DFT results

| crystal | symmetry | system | method | mean interatomic distance between cobalt and its 8 nearest neighbouring atoms [Å] |
|---|---|---|---|---|
| CoRuCuAl2 | Pmn21, #31 | superlattice period 2 + 2 | DFT (r2SCAN) | 2.493 |